When TaV$_4$S$_8$ (C2/m, monoclinic) is calculated with DFT-PBEsol (remark: doubtful: it relaxed to a cell whose proportions differ from the given one's by over 8%), the net magnetic moment is 0.0 μB per atom. We ran DFT-PBEsol on PdMoP2 (P63/mmc) and found that its density of states within about 0.4 eV of the Fermi level is 0.340 states/eV per atom. When the (100) surface of Sc2Ge (P4/nmm) (10.1 Å film) is calculated with MACE-MPA-0 (machine-learned potential), the surface energy is 1.2 J/m². We ran AM05 on a neutral Al-on-Zr antisite (next to 8 In and 4 Zr) in Zr3In2Al (P4/mmm) (24-atom cell, from the pure elements) (remark: doubtful: it includes the strain energy of another functional's geometry) and found that its formation energy is 0.6 eV. We ran vdW-DF-cx on a Si-for-Ga substitution (site 1 of 2) in InGaAs$_2$ (R3, rhombohedral) (with 25% silicon) and found that its calculated gap between filled and empty levels is 0.000 eV. We ran PET-OMat-S (machine-learned potential) on La$_2$PdCuGe$_2$ (P-6m2, hexagonal) (remark: without LO-TO splitting) and found that its highest zone-center phonon frequency is 211 cm⁻¹. When a Sc-for-Cu substitution in Cu3Au-type PtCu$_3$ (site fraction 1/24) is calculated with DFT-HSE06, the density of states within about 0.4 eV of the Fermi level is 0.205 states/eV per atom. We ran DFT-HSE06 on La$_2$PdZnO$_6$ (R-3, rhombohedral) and found that its calculated widest gap near the Fermi level is 3.166 eV and its calculated gap between filled and empty levels is 3.166 eV. When a neutral Ru antisite on the Rh site (next to 2 Pt, 6 Rh and 4 Ru) in Ru$_5$Rh$_4$Pt (Pm, monoclinic) (40-atom host supercell, chemical potentials taken from the elemental phases) is calculated with DFT-r2SCAN, the formation energy is 0.0 eV. We ran DFT-r2SCAN on ScZr2InN (P4/mmm) and found that its density of states within about 0.4 eV of the Fermi level is 0.635 states/eV per atom. We ran PET-OMAD-S+D3(BJ) (machine-learned potential) on a neutral Te vacancy (site 1 of 2) in Sb4Te2Se (C2/m) (42-atom cell, from the pure elements) and found that its formation energy is 1.6 eV. We ran DFT-r2SCAN on a neutral vacancy on the oxygen sublattice (VO) (site 1 of 3) in WMnSr2O6 (P21/c, No. 14) (40-atom cell, from the pure elements) (remark: not the ground state) and found that its formation energy is 5.8 eV.